{"formula": "Tl2HgBr8", "sg": "C2/m, monoclinic", "xc": "r2SCAN+rVV10", "calculated minimum vertical band gap in the presence of SOC [eV]": 1.46}
{"formula": "La2ICl5", "sg": "Pm", "xc": "r2SCAN+rVV10", "calculated minimum vertical band gap in the presence of SOC [eV]": 3.41}
{"formula": "Rb2HgCdCl6", "sg": "I4/m", "xc": "r2SCAN+rVV10", "calculated minimum vertical band gap in the presence of SOC [eV]": 1.61}
{"formula": "K2USn2S6", "sg": "C2/m, monoclinic", "xc": "r2SCAN+rVV10", "calculated minimum vertical band gap in the presence of SOC [eV]": 0.45}